Task: estimate the DFT (r2SCAN) result for interstitial H near the interface of SiO2 on Si(110) (0.1 Å into the Si from interface 2, bonded to 2 Si at charge +1, bonded to 1 Si at charge -1) (remark: one site in one model; shallow levels aren't counted; its depth differs with its charge).
Answer: stable charge with the Fermi level at the VBM of Si 1 e and stable charge with the Fermi level at the CBM of Si -1 e

Task: estimate the TASK result for H interstitial near the interfaces of Hf0.5Zr0.5O2 on SiO2 on Si(001) (amorphous SiO2 side, 1.6 Å from Si/SiO2 interface 1 at the upper Si(001) face, +1 charge state bonded to 1 Si, -1 state to 1 Si) (remark: one site in one model; shallow levels aren't counted; probably a metastable form; its depth differs with its charge).
Answer: stable charge with the Fermi level at the VBM of Si 1 e and stable charge with the Fermi level at the CBM of Si -1 e

Task: estimate the TASK result for a Si dangling bond (backed by three Si) with B in place of the Si near the interface of HfO2 on Si(001) (0.6 Å into the Si from interface 1, the upper (001) face of Si against HfO2) (remark: one site in one model; shallow levels aren't counted).
Answer: stable charge with the Fermi level at the VBM of Si 0.00 e and stable charge with the Fermi level at the CBM of Si -1 e

Q: What does HISS give for H interstitial near the interfaces of HfO2 on SiO2 on Si(001) (upper (001) Si/SiO2 face, interface 1, 6.5 Å into Si, bonded to 2 Si (charge +1) or 1 Si (charge -1)) (remark: one site in one model; shallow levels aren't counted; its depth differs with its charge)?
A: The stable charge with the Fermi level at the VBM of Si is 1 e and the stable charge with the Fermi level at the CBM of Si is -1 e.

Task: estimate the hybrid DFT (HSE06) result for nitrogen vacancy near the Si3N4/Si(001) interface (site in the amorphous Si3N4 film, 0.2 Å off interface 2, CN = 3 (Si)) (remark: one site in one model; shallow levels aren't counted; a nearby site is lower; a lower state of another sort isn't counted).
Answer: stable charge with the Fermi level at the VBM of Si 3 e and stable charge with the Fermi level at the CBM of Si -1 e

Q: What does TASK give for H interstitial near the Si4O5N2–Si(001) interface (5.5 Å into Si from interface 1, 2 Si bonds at q = +1, 1 Si bonds at q = -1) (remark: one site in one model; shallow levels aren't counted; its depth differs with its charge)?
A: The stable charge with the Fermi level at the VBM of Si is 1 e and the stable charge with the Fermi level at the CBM of Si is -1 e.